Q: What does PBEsol ΔSCF on r2SCAN+rVV10 geometries give for a surface O atom (bonded to 3 Zr, and to Al of the adsorbate; 0.5 Å below the adsorbate-free surface's top heavy atom) beside intact adsorbed AlMe2(OiPr) on bare monoclinic ZrO2(-111) (coverage 0.75 per nm²) (remark: its lab check passed, but had no case like this)?
A: The EB(O 1s) (adsorbate-free surface E_vac = 0, calibrated to one experimental line) is 535.72 eV and the ΔBE(O 1s) vs. the substrate peak is 0.38 eV.

Task: estimate the r2SCAN ΔSCF on r2SCAN+rVV10 geometries result for an O atom (bonded to N, and to Ru of the surface) of intact adsorbed Co(CO)3(NO) on pristine Ru(0001) (surface coverage 0.99 nm⁻²) (remark: its lab check passed, but had no case like this; partly dissociated, with a bond stretched by over 18%).
Answer: O 1s binding energy (referenced to the Fermi level, calibrated to one measured line) 530.56 eV

Task: estimate the RPBE ΔSCF on r2SCAN+rVV10 geometries result for an O atom (bonded to H and C; donating an H bond to O) of intact adsorbed acetylacetone (enol) on pristine Pd(111) (surface coverage 0.95 nm⁻²) (remark: its lab check passed, but had no case like this).
Answer: O 1s binding energy (referenced to the Fermi level, calibrated to one measured line) 532.12 eV

Q: What does PBEsol ΔSCF on r2SCAN+rVV10 geometries give for an O atom (in H5O3Si2; bonded to H and O; accepting an H bond from O, donating an H bond to O) of the adsorbed product of the step O-SiH2(SiH3)* + O3 → O-SiH(SiH3)(OOOH)* (earlier: Si3H8 binds at O-H and loses SiH3 as SiH4) on α-cristobalite SiO2(101) with 4.9 single silanols per nm² (coverage 0.61 per nm²) (remark: its lab check passed, but had no case like this; the product may have lower forms; less sure, as electrons probably drifted into a level that the hole pulls down)?
A: The EB(O 1s) (adsorbate-free surface E_vac = 0, calibrated to one experimental line) is 539.33 eV and the ΔBE(O 1s) vs. the substrate peak is 1.39 eV.

Task: estimate the r2SCAN ΔSCF on r2SCAN+rVV10 geometries result for an O atom (in C2H3O2; bonded to C, and to In of the surface; one of 2 alike) of the adsorbed product of the step OH* + AcOH → OAc* + H2O on hydroxylated bixbyite In2O3(111) surface with 3.4 bridging OH groups per nm² (surface coverage 0.56 nm⁻²) (remark: the product may have lower forms).
Answer: EB(O 1s) (adsorbate-free surface E_vac = 0, calibrated to one experimental line) 536.15 eV, ΔBE(O 1s) vs. the substrate peak 2.28 eV, initial-state part of BE(O 1s) − BE(substrate O 1s) 0.87 eV and final-state relaxation term in BE(O 1s) − BE(substrate O 1s) 1.41 eV

Task: estimate the HSE06 ΔSCF on r2SCAN+rVV10 geometries result for a surface O atom (bonded to H and 2 Zn; 1.8 Å below the adsorbate-free surface's top heavy atom) beside reacted HCl (split into Cl (on Zn) and H (on O)) on fluorinated wurtzite ZnO(10-10) slab, 11.9 F per nm² (surface coverage 0.75 nm⁻²) (remark: its lab check passed, but had no case like this; the surface is metastable, as it has a lower form; other products may be lower).
Answer: EB(O 1s) (adsorbate-free surface E_vac = 0, calibrated to one experimental line) 539.24 eV and ΔBE(O 1s) vs. the substrate peak 1.99 eV

Task: estimate the r2SCAN ΔSCF on r2SCAN+rVV10 geometries result for an O atom (bonded to Ru, and to Ta of the surface; one of 4 alike) of intact adsorbed RuO4 on bare cubic TaN(100), distorted (coverage 0.65 per nm²) (remark: its lab check passed, but had no case like this; the thin slab distorts; the surface is metastable, as it has a lower form; partly dissociated, with a bond stretched by over 18%; may be in another magnetic state; the slab is probably too thin, so it may be 0.4 eV off; a bond of the surface opens).
Answer: O 1s binding energy (referenced to the Fermi level, calibrated to one measured line) 530.07 eV

Task: estimate the r2SCAN ΔSCF on r2SCAN+rVV10 geometries result for an O atom (in ClMoO2; bonded to Mo, and to Mo of the surface) of the adsorbed product of the step MoO2Cl2 → MoO2Cl* + Cl* on Mo(110), with half a layer of O in threefold hollows (2×1) (coverage 0.89 per nm²) (remark: its lab check passed, but had no case like this; the product may have lower forms).
Answer: O 1s binding energy (referenced to the Fermi level, calibrated to one measured line) 530.13 eV

Task: estimate the r2SCAN ΔSCF on r2SCAN+rVV10 geometries result for an O atom (bonded to C and Ta; accepting 2 H bonds from O; one of 5 alike) of intact adsorbed Ta(OEt)5 on hydroxylated (0001) surface of α-Al2O3 with a bridging OH density of 15.3 nm⁻² (surface coverage 0.73 nm⁻²) (remark: its lab check passed, but had no case like this).
Answer: EB(O 1s) (adsorbate-free surface E_vac = 0, calibrated to one experimental line) 535.70 eV, ΔBE(O 1s) vs. the substrate peak 1.46 eV, initial-state part of BE(O 1s) − BE(substrate O 1s) 1.66 eV and final-state relaxation term in BE(O 1s) − BE(substrate O 1s) -0.20 eV

Task: estimate the r2SCAN ΔSCF on r2SCAN+rVV10 geometries result for an O atom (bonded to 3 Pt of the surface) of the adsorbed product of the step OH* → O* + H* (earlier: OH is adsorbed alone) on pristine Pt(111) (surface coverage 0.94 nm⁻²) (remark: the program warned about the relaxation's electronic state; the product may have lower forms).
Answer: O 1s binding energy (referenced to the Fermi level, calibrated to one measured line) 529.90 eV

Task: estimate the RPBE ΔSCF on r2SCAN+rVV10 geometries result for an O atom (in C4H10AlO; bonded to C and Al; accepting an H bond from N) of the adsorbed product of the step N-H* + AlMe2(OiPr) → N-AlMe(OiPr)* + CH4 on TiN(111) with NH adsorbed at 100% of the lattice positions that the next N atoms would occupy (surface coverage 1.08 nm⁻²) (remark: its lab check passed, but had no case like this; an idealized termination; the product may have lower forms; the hole is probably overscreened in this small cell).
Answer: O 1s binding energy (referenced to the Fermi level, calibrated to one measured line) 531.49 eV

Task: estimate the PBEsol ΔSCF on r2SCAN geometries result for an O atom (bonded to 2 Si at 1.64 to 1.66 Å with an angle of 123°; 2.8 Å from the defect's centre; 3.2 Å into the amorphous SiO2 from the electrode's outer plane) at N on O's site (1.5 Å outside the electrode's outer plane) in a stack of Mo(110)/a-SiO2/Mo(110) (+1.8 O/nm²) (remark: atoms' shifts narrowly missed their lab check; one small model of the interface; the stack has a lower, rebuilt form; the oxide's binding energies are probably too high).
Answer: O 1s BE (vs. EF, calibrated to one measured line) 531.90 eV

Q: What does RPBE ΔSCF on r2SCAN+rVV10 geometries give for an O atom (in C4O4W; bonded to C; one of 4 alike) of the adsorbed product of the step W(CO)5* → W(CO)4* + CO* (earlier: W(CO)6 dissociates at its bond to CO) on bare Cu(111) (coverage 1.14 per nm²) (remark: its lab check passed, but had no case like this; the product may have lower forms)?
A: The O 1s binding energy (referenced to the Fermi level, calibrated to one measured line) is 531.55 eV.

Task: estimate the PBEsol ΔSCF on r2SCAN+rVV10 geometries result for a surface O atom (bonded to Hf, and to Hf of the adsorbate; 0.3 Å below the adsorbate-free surface's top heavy atom) beside the adsorbed product of the step O-H* + O-HfCl3* → (O)2HfCl2* + HCl (earlier: HfCl4 binds at O-H and loses Cl as HCl) on OH-terminated amorphous HfO2 (6.7 OH nm⁻²) (surface coverage 0.84 nm⁻²) (remark: its lab check passed, but had no case like this; one small patch, and a learned potential made the glass; the product may have lower forms).
Answer: EB(O 1s) (adsorbate-free surface E_vac = 0, calibrated to one experimental line) 534.27 eV and ΔBE(O 1s) vs. the substrate peak -0.24 eV

Q: What does HSE06 ΔSCF on r2SCAN+rVV10 geometries give for a surface O atom (bonded to 4 La; 0.9 Å below the adsorbate-free surface's top heavy atom) beside reacted SiCl4 (split into Cl3Si (on La and O) and Cl (on La)) on adsorbate-free hexagonal La2O3(0001) (surface coverage 0.83 nm⁻²) (remark: its lab check passed, but had no case like this; other products may be lower; a little less sure, as it converged slowly)?
A: The EB(O 1s) (adsorbate-free surface E_vac = 0, calibrated to one experimental line) is 532.88 eV.

Task: estimate the PBEsol ΔSCF on r2SCAN+rVV10 geometries result for an O atom (bonded to H and C, and to Ti of the surface) of intact adsorbed EtOH on hydroxylated anatase TiO2(001), with 4.7 terminal OH per nm² (coverage 0.78 per nm²) (remark: the real surface's full reconstruction is left out).
Answer: EB(O 1s) (adsorbate-free surface E_vac = 0, calibrated to one experimental line) 539.17 eV and ΔBE(O 1s) vs. the substrate peak 3.49 eV

Q: What does HSE06 ΔSCF on r2SCAN+rVV10 geometries give for an O atom (bonded to C, and to Si of the surface) of intact adsorbed CO2 on p(2×2) asymmetric-dimer phase of clean Si0.5Ge0.5(100) (surface coverage 0.82 nm⁻²) (remark: one random arrangement of the alloy)?
A: The EB(O 1s) (adsorbate-free surface E_vac = 0, calibrated to one experimental line) is 536.41 eV.

Task: estimate the HSE06 ΔSCF on r2SCAN+rVV10 geometries result for an O atom (bonded to C, and to 2 Ga of the surface) of intact adsorbed acetic acid on adsorbate-free β-Ga2O3(010) (surface coverage 0.73 nm⁻²) (remark: its lab check passed, but had no case like this; the surface is metastable, as it has a lower form; at best metastable, as a reacted form is lower; a bond of the surface opens).
Answer: EB(O 1s) (adsorbate-free surface E_vac = 0, calibrated to one experimental line) 537.28 eV and ΔBE(O 1s) vs. the substrate peak 0.99 eV

Task: estimate the r2SCAN ΔSCF on r2SCAN+rVV10 geometries result for a surface O atom (bonded to Al, and to B of the adsorbate; 0.1 Å below the adsorbate-free surface's top heavy atom) beside intact adsorbed BCl3 on AlN(10-10) with one OH on each surface Al atom and one H on each surface N atom (surface coverage 1.08 nm⁻²) (remark: its lab check passed, but had no case like this; the surface is metastable, as it has a lower form; a bond of the surface opens).
Answer: EB(O 1s) (adsorbate-free surface E_vac = 0, calibrated to one experimental line) 535.50 eV

Task: estimate the HSE06 ΔSCF on r2SCAN+rVV10 geometries result for an O atom (bonded to H and C; donating an H bond to O) of intact adsorbed acetic acid on clean Cu2O(111) surface (surface coverage 0.81 nm⁻²) (remark: its lab check passed, but had no case like this; another termination may be more stable; the surface is metastable, as it has a lower form; includes a rearrangement of the slab; less sure, as electrons probably drifted into a level that the hole pulls down).
Answer: EB(O 1s) (adsorbate-free surface E_vac = 0, calibrated to one experimental line) 538.66 eV and ΔBE(O 1s) vs. the substrate peak 2.99 eV

Task: estimate the r2SCAN ΔSCF on r2SCAN+rVV10 geometries result for an O atom (bonded to C and Al; accepting an H bond from N) of intact adsorbed AlMe2(OiPr) on Si(100)-(2×1), with one NH2 and one H on each dimer, and every NH2 on the same side of the row (coverage 0.85 per nm²) (remark: its lab check passed, but had no case like this).
Answer: EB(O 1s) (adsorbate-free surface E_vac = 0, calibrated to one experimental line) 534.67 eV

Q: What does PBEsol ΔSCF on r2SCAN geometries give for an O atom (bonded to 1 Si at 1.86 Å, 2 Hf at 2.19 to 2.43 Å and 2 Ti at 2.42 to 2.43 Å; bonded to the added Si; 1.3 Å outside the electrode's outer plane that the polarization points towards) at Si on Ti's site (in the electrode's outer plane that the polarization points towards) in a stack of orthorhombic Hf0.5Zr0.5O2 sandwiched between two TiN(111) electrodes with 5.6 extra O/nm² (remark: atoms' shifts narrowly missed their lab check; one small model of the interface; the oxide has a head-to-head domain wall; the oxide's binding energies are probably too high)?
A: The O 1s BE (vs. EF, calibrated to one measured line) is 532.15 eV.

Q: What does r2SCAN ΔSCF give for an O atom (bonded to 1 Al at 1.71 Å and 1 Ta at 1.90 Å with an angle of 139°; 2.0 Å into the amorphous Al2O3 from the electrode's outer plane) in a stack of amorphous Al2O3 layer between (001)-oriented TaN electrodes (remark: atoms' shifts narrowly missed their lab check; one small model of the interface; the stack has a lower, rebuilt form; the oxide's binding energies are probably too high)?
A: The O 1s BE (vs. EF, calibrated to one measured line) is 530.86 eV.

Q: What does LAK ΔSCF on r2SCAN geometries give for an O atom (bonded to 1 Al at 1.84 Å and 3 W at 2.10 to 2.21 Å; 3.3 Å from the defect's centre; 1.3 Å outside the electrode's outer plane) at an O vacancy (1.4 Å outside the electrode's outer plane) in a stack of W(110)/a-Al2O3/W(110) (+6.2 O/nm²) (remark: atoms' shifts narrowly missed their lab check; one small model of the interface; the stack has a lower, rebuilt form; the oxide's binding energies are probably too high)?
A: The O 1s BE (vs. EF, calibrated to one measured line) is 531.37 eV.

Q: What does RPBE ΔSCF on r2SCAN+rVV10 geometries give for an O atom (bonded to H and C, and to Co of the surface) of intact adsorbed BuOH on bare Co(0001) (coverage 1.19 per nm²) (remark: its lab check passed, but had no case like this)?
A: The O 1s binding energy (referenced to the Fermi level, calibrated to one measured line) is 533.04 eV.

Q: What does r2SCAN ΔSCF give for an O atom (bonded to 2 Si at 1.57 to 1.59 Å with an angle of 154°; 2.5 Å from the defect's centre; 3.4 Å into the amorphous SiO2 from the electrode's outer plane) at interstitial O (1.8 Å into the amorphous SiO2 from the electrode's outer plane) in a stack of amorphous SiO2 between TiN(001) electrodes with 1.7 more O per nm² (remark: atoms' shifts narrowly missed their lab check; one small model of the interface; the oxide's binding energies are probably too high)?
A: The O 1s BE (vs. EF, calibrated to one measured line) is 532.40 eV.

Q: What does RPBE ΔSCF on r2SCAN+rVV10 geometries give for an O atom (in Cl3MoO; bonded to Mo) of the adsorbed product of the step MoOCl4 → MoOCl3* + Cl* on pristine Rh(111) (surface coverage 1.01 nm⁻²) (remark: its lab check passed, but had no case like this; the product may have lower forms)?
A: The O 1s binding energy (referenced to the Fermi level, calibrated to one measured line) is 529.86 eV.

Task: estimate the r2SCAN ΔSCF result for an O atom (bonded to 1 Mo at 2.01 Å and 2 Hf at 2.03 to 2.05 Å; 2.9 Å from the defect's centre; 1.9 Å into the monoclinic HfO2(010) from the electrode's outer plane) at N on O's site (1.7 Å into the monoclinic HfO2(010) from the electrode's outer plane) in a stack of m-HfO2(010) between two Mo(110) contacts (5.6 extra O/nm²) (remark: atoms' shifts narrowly missed their lab check; one small model of the interface; the oxide's binding energies are probably too high).
Answer: O 1s BE (vs. EF, calibrated to one measured line) 529.97 eV

Task: estimate the r2SCAN ΔSCF on r2SCAN+rVV10 geometries result for a surface O atom (bonded to H and Ga, and to Ga of the adsorbate; donating an H bond to O; 1.7 Å below the adsorbate-free surface's top heavy atom) beside the adsorbed product of the step O-Ga(NMe2)2* + H2O → O-Ga(NMe2)(OH)* + HNMe2 (earlier: Ga(NMe2)3 monomer binds at O-H and loses NMe2 as HNMe2) on OH-terminated amorphous InGaZnO4 (6.9 OH nm⁻²) (surface coverage 0.86 nm⁻²) (remark: its lab check passed, but had no case like this; one small patch, and a learned potential made the glass; the surface is metastable, as it has a lower form; the product may have lower forms).
Answer: EB(O 1s) (adsorbate-free surface E_vac = 0, calibrated to one experimental line) 536.21 eV, ΔBE(O 1s) vs. the substrate peak 1.67 eV, initial-state part of BE(O 1s) − BE(substrate O 1s) 0.60 eV and final-state relaxation term in BE(O 1s) − BE(substrate O 1s) 1.07 eV

Q: What does HSE06 ΔSCF on r2SCAN+rVV10 geometries give for a surface O atom (bonded to 2 H and Ta; donating an H bond to O; 2.0 Å below the adsorbate-free surface's top heavy atom) beside reacted SiCl4 (split into Cl3Si (on O) and Cl (with no bond to the surface)) on OH-terminated amorphous Ta2O5 (4.7 OH nm⁻²) (surface coverage 0.79 nm⁻²) (remark: its lab check passed, but had no case like this; one small patch, and a learned potential made the glass; the surface is metastable, as it has a lower form; other products may be lower)?
A: The EB(O 1s) (adsorbate-free surface E_vac = 0, calibrated to one experimental line) is 538.94 eV and the ΔBE(O 1s) vs. the substrate peak is 3.62 eV.

Task: estimate the r2SCAN ΔSCF on r2SCAN+rVV10 geometries result for a surface O atom (bonded to H and Si, and to Ga of the adsorbate; accepting an H bond from N, donating an H bond to N; 0.1 Å below the adsorbate-free surface's top heavy atom) beside intact adsorbed GaMe3 on β-Si3N4 (0001) with surface densities of 6.0 nm⁻² for OH and 6.0 nm⁻² for NH (surface coverage 0.67 nm⁻²) (remark: its lab check passed, but had no case like this; the surface is metastable, as it has a lower form).
Answer: EB(O 1s) (adsorbate-free surface E_vac = 0, calibrated to one experimental line) 538.10 eV

Task: estimate the RPBE ΔSCF on r2SCAN+rVV10 geometries result for an O atom (bonded to C and Ti, and to Si of the surface; one of 3 alike) of intact adsorbed Ti(OMe)4 on NiSi(010) (clean surface, Pnma indexing, b = shortest axis) (surface coverage 0.89 nm⁻²) (remark: its lab check passed, but had no case like this; the thin slab distorts; the surface is metastable, as it has a lower form; partly dissociated, with a bond stretched by over 18%).
Answer: O 1s binding energy (referenced to the Fermi level, calibrated to one measured line) 532.70 eV